Q: What does DFT-PBEsol give for a neutral Au-on-Pd antisite in Ba3Pd4Au4 (I-42m) (33-atom cell, from the pure elements)?
A: The formation energy is -0.13 eV.

Q: What does r²SCAN+rVV10 give for Ni$_{3}$Pt$_{2}$ (I4/mmm)?
A: The average DOS within approximately ±0.2 eV of the Fermi level is 1.149 states/eV per atom, the spin polarization near the Fermi level is -69.25 % and the maximum local spin moment is 0.872 μ_B.

Task: estimate the DFT-PBEsol result for nitrogen substituting for oxygen (site 1 of 3) in ZnMg$_{5}$O$_{6}$ (P-4m2) (1 in 12) (remark: doubtful).
Answer: calculated largest energy gap near the Fermi level 1.259 eV

Task: estimate the DFT-PBEsol result for a sheet of UO2F2.
Answer: cell length a 4.191 Å and geometric thickness (center to center of the outermost atoms) 3.510 Å

Task: estimate the DFT-r2SCAN result for tin substituting for nickel in nickel aluminate (I4$_{1}$/amd) (1 in 4).
Answer: average DOS within approximately ±0.4 eV of the Fermi level 0.228 states/eV per atom, spin polarization near the Fermi level -73.40 %, net μ$_{spin}$ per cell 4.46 μ_B and maximum local spin moment 1.462 μ_B

Task: estimate the r²SCAN+rVV10 result for oxygen substituting for nitrogen (site 5 of 6) in WBaN$_{3}$ (P1) (1 in 18).
Answer: ΔE$_{sub}$ -3.34 eV

Q: What does r²SCAN+rVV10 give for NiS$_{6}$F$_{2}$ (C2/m) (remark: not the ground state)?
A: The hole eff. mass (directional harmonic avg.) is 1.771 m_0 and the maximum local spin moment is 1.645 μ_B.

Task: estimate the DFT-r2SCAN result for mercury substituting for aluminum (4-fold site) in Al$_{4}$NiSc (P2$_{1}$/m) (1 in 16).
Answer: average DOS within approximately ±0.4 eV of the Fermi level 0.316 states/eV per atom

Task: estimate the DFT-PBEsol result for the (0 0 1) facet of Al$_{5}$Ru$_{6}$Mo (Immm) (12.7 Å film).
Answer: work function 4.75 eV

Q: What does DFT-HSE06 give for aluminum substituting for silicon (site 3 of 5) in Sn$_{3}$Si$_{5}$Ge$_{8}$ (Pm) (1 in 10)?
A: The calculated largest energy gap near the Fermi level is 0.445 eV and the calculated ε(lowest unoccupied) − ε(highest occupied) is 0.000 eV.

Q: What does DFT-PBEsol give for a neutral strontium-on-calcium antisite defect in MgCaSrPAs (Cmc2$_{1}$) (60-atom cell, from the pure elements)?
A: The formation energy is 0.21 eV.

Q: What does MACE-MPA-0 (machine-learned potential) give for Cr$_{2}$NbTaHf$_{2}$N$_{6}$ (C2)?
A: The E$_{form}$ is -1.07 eV per atom.

Task: estimate the DFT-r2SCAN result for the (001) surface of Lu2Te3 (Fddd) (12.6 Å film).
Answer: CBM depth below vacuum 3.78 eV

Q: What does MACE-MPA-0 (machine-learned potential) give for P substituting for S (site 6 of 7) in GeSb4S7 (P21/m) (1 in 28) (remark: doubtful: it includes the strain energy of another functional's geometry)?
A: The ΔE$_{sub}$ is 1.12 eV.

Task: estimate the DFT (LDA) result for SnZnSCl$_{2}$ (Cmcm).
Answer: hole eff. mass (directional harmonic avg.) 1.436 m_0

Task: estimate the DFT-r2SCAN result for niobium substituting for platinum in PtCuSr$_{3}$O$_{6}$ (C2/c) (1 in 4) (remark: not the ground state).
Answer: net μ$_{spin}$ per cell 3 μ_B and maximum local spin moment 0.597 μ_B